Calculated properties

When a sheet of MnTe2 [P-3m1] (1 layer) is calculated with r²SCAN+rVV10, the WF is 4.87 eV.
We ran LDA on HfTiTaPd(110) [P4mm, No. 99] (11.4 Å thick film) and found that its WF is 3.90 eV.
We ran vdW-DF3-opt2 on a nanosheet of Hf₃Te₂ [I4/mmm, No. 139] (1 ML) and found that its WF is 4.25 eV.
We ran HSE06 on Zr₄MnRh₃(110) [P4/mmm, No. 123] (9.1 Å thick film) and found that its WF is 3.99 eV.
We ran PBEsol on MnFe₂Ni₃(010) [Amm2, No. 38] (6.9 Å thick film) and found that its WF is 4.54 eV.
When a nanosheet of HfTi₂Te₆ [P-31m, No. 162] (4-layer) is calculated with rev-vdW-DF2 (remark: doubtful), the WF is 4.95 eV.
When a (100)-oriented slab of YRh₂Ga₂ (about 8 Å thick, orientation given in the ordered crystal's axes, with zinc in place of the outermost gallium) is calculated with r2SCAN, the WF is 4.16 eV.
When a (100)-oriented slab of SrIn₂Bi (about 10 Å thick, orientation given in the ordered crystal's axes, with thallium in place of the outermost indium) is calculated with PBEsol, the WF is 3.08 eV.
We ran HSE06 on BaSc₂S₃(11-20) [P-3m1, No. 164] (9.5 Å thick film) and found that its WF is 1.98 eV.
We ran BLYP on Ni₃Fe(100) [P4/nmm, No. 129] (6.1 Å thick film) and found that its WF is 3.85 eV.
We ran r2SCAN on RhIn₄(001) [P4/mmm, No. 123] (6.0 Å thick film) and found that its WF is 4.17 eV.
We ran PBEsol on the (110) surface of Hf4ZrC2N3 [I4mm] (6.8 Å film) and found that its WF is 2.78 eV.
We ran HSE06 on V₃WRu₂(010) [Cmmm, No. 65] (6.4 Å thick film) and found that its WF is 4.89 eV.
When AuAgIn(110) [I4mm, No. 107] (10.1 Å thick film) is calculated with r2SCAN, the WF is 4.46 eV.
When Mg₃WRh₄(100) [I4/mmm, No. 139] (8.7 Å thick film) is calculated with r2SCAN, the WF is 4.41 eV.
We ran HSE06 on Nb₈Fe(010) [Fmmm, No. 69] (4.8 Å thick film) and found that its WF is 3.85 eV.
We ran HSE06 on the (001) surface of AgZn4 [C2/m] (11.0 Å film) (remark: doubtful) and found that its WF is 4.03 eV.
When Ti₂Mo₅(0001) [R-3m, No. 166] (6.4 Å thick film) is calculated with rMS-RPBEl, the WF is 3.55 eV.
When the (110) surface of RuNiCuAl2 [I4mm] (8.4 Å film) is calculated with HSE06, the WF is 4.86 eV.
When the (110) surface of ScNbP [Pnma] (9.4 Å film) is calculated with r2SCAN, the WF is 3.59 eV.
We ran HSE06 on MgHf₄Zn(110) [P4/mmm, No. 123] (8.9 Å thick film) and found that its WF is 3.84 eV.
We ran PBEsol on the (11-20) surface of RuPt2Au [R-3m] (4.1 Å film) and found that its WF is 5.28 eV.
When TiIrZn₂(100) [P2₁/m, No. 11] (9.9 Å thick film) is calculated with r2SCAN, the WF is 4.52 eV.
We ran LDA on ZrPt₄Pd(010) [Cmcm, No. 63] (17.8 Å thick film) and found that its WF is 4.81 eV.